Calculated properties

| Crystal | Space group | Case | Functional | Remark | Result |
|---|---|---|---|---|---|
| AlGa3S4Br4 | Cm | - | PET-OMAD-S+D3(BJ) (machine-learned potential) | - | E_form -1.00 eV per atom |
| NiIr2Se4 | C2/m | uniaxial strain ε = -1.6% along [001] | DFT (r2SCAN) | - | distance from iridium to the furthest atom in its first coordination sphere 2.797 angstrom |
| AlB4Sb3As2 | R3m | - | SCAN+rVV10 | - | cell volume per atom 18.0 A^3/atom |
| WRu2Zn | Fm-3m | - | AM05 | - | elastic stiffness constant C44 139.1 GPa; Hill-averaged Poisson ratio 0.316; isotropic aggregate V_P 5.771 km/s; v_t (polycrystal) 2.995 km/s; Debye temperature (elastic) 417.0 K |
| InGaN2 | P-3m1 | - | DFT (r2SCAN) | - | conduction-band effective mass 0.11 mₑ |
| In4Al2N3P3 | P3m1 | - | DFT-PBEsol | - | density of states within about 0.4 eV of the Fermi energy 0.084 states/eV per atom |
| Mn4CoRh7Al4 | P-43m | on the lattice of Mn4CoCu7Al4 | DFT-PBEsol | - | density of states within about 0.4 eV of the Fermi energy 0.519 states/eV per atom; spin polarization near E_F 83.45 %; maximum atom-resolved spin moment 3.170 μB |
| Ag2Sb2MnSe6 | C2/m | - | MS0 | - | magnetic moment 0.38 Bohr magnetons per atom |
| Zr2PdSi2 | Immm | under an applied pressure of 6 GPa | optB88-vdW | - | density of states within about 0.2 eV of the Fermi energy 0.653 states/eV per atom |
| monoclinic Cu2GeS3 | Cc | +3.38% shear strain between [001] and [010] | DFT-PBEsol | - | strain energy 2.414 meV/atom; σ_shear 1.274 GPa |
| Au2Ge3 | P6_3/mmc | - | PET-OMAD-S (machine-learned potential) | - | compression modulus 96 GPa |
| C51H33Cl3O4S4 | P1 | - | rVV10 | - | reciprocal of the direction-averaged inverse hole effective mass 4.292 mₑ |
| BaBiAsO6 | P312 | - | DFT (r2SCAN) | - | computed lowest direct band-gap energy E_dir 2.228 eV |
| CuSnGeO5 | C2/c | - | vdW-DF-cx | - | magnetic moment 0.12 Bohr magnetons per atom |
| GaAlN2 | Cm | - | DFT (r2SCAN) | - | a-axis length 11.55 angstrom; cell parameter along the b axis 3.146 angstrom; c 7.457 angstrom; density 4.747 g/cm³; mean nearest-neighbor separation 1.902 angstrom; conventional-cell β 105.0 degrees |
| HfSe3 | P2_1/m | uniaxial strain ε = -0.75% along [010] | rev-vdW-DF2 | - | cell volume per atom 23.3 A^3/atom |
| La4ZnCdAs8 | I-42m | uniaxial strain ε = +0.5% along [100] | DFT (r2SCAN) | - | computed E_gap 0.00 eV |
| Rb4AuI2Cl | P-1 | - | DFT (r2SCAN) | - | E_form -1.52 eV per atom |
| V2Ta2Mo3 | C2/m | - | SCAN+rVV10 | doubtful: the cell isn't fully relaxed | E_form -0.13 eV per atom |
| YCu2Sn2 | P4/nmm | +2% biaxial strain in the (001) plane | DFT-PBEsol | - | computed E_gap 0.00 eV |
| Mg2ZnSnSe4 | Pmm2 | - | hybrid DFT (HSE06) | - | density of states within about 0.2 eV of the Fermi energy 0.089 states/eV per atom |
| In3Bi3Se7S | R3m | - | DFT-PBEsol | - | density of states within about 0.4 eV of the Fermi energy 0.247 states/eV per atom |
| Ca2Nb2SnGe | Cmcm | -0.5% uniaxial strain along [010] | DFT (r2SCAN) | - | a-axis length 5.840 angstrom; cell parameter along the b axis 16.52 angstrom; c 5.834 angstrom; density 5.396 g/cm³; mean nearest-neighbor separation 2.901 angstrom; smallest first-neighbour distance of tin 2.927 angstrom |
| Ca2SOCl2 | C2 | - | HSE06+D3 | - | computed lowest direct band-gap energy E_dir 4.359 eV; reciprocal of the direction-averaged inverse hole effective mass 1.677 mₑ |